Simulation summary

Calculations on the (11-20) surface of Ce1 N2 Sr1 (R-3m) (10.8 Å slab) with MACE-MPA-0+D3(BJ) (machine-learned potential) yield a surface energy of 1.43 J/m².